DFT results

compound	space group	case	method	remark	E$_{vac}$ − E$_{CBM}$ [eV]
(100) CsGeTaS$_{5}$ surface	P$\bar{1}$	13.2 Å thick	HSE12	-	3.57
ZnV$_{2}$O$_{6}$ (zinc vanadium oxide)	Amm2	(110) surface plane, 3.7 Å thick	DFT-PBEsol	-	5.01
HfZr$_{2}$S$_{3}$Se$_{3}$	-	2D sheet	DFT-PBEsol	-	5.20
(010) Cs$_{2}$PbSbH surface	P2$_{1}$/m	13.9 Å thick	DFT (r2SCAN)	-	2.58
(11$\bar{2}$0) Mg$_{2}$Cd$_{2}$S$_{3}$Te surface	R3m	10.5 Å thick	DFT (r2SCAN)	-	3.83
Ba$_{2}$CdB$_{2}$O$_{6}$	-	(100)-oriented slab, about 8 Å thick, with calcium in place of the outermost barium	hybrid DFT (HSE06)	-	2.28
(110) Li$_{2}$SiO$_{3}$ surface	Cmc2$_{1}$	4.7 Å thick	revTPSS	-	1.44
(100) orthorhombic CaVO$_{3}$ surface	-	8.0 Å thick	hybrid DFT (HSE06)	doubtful	4.69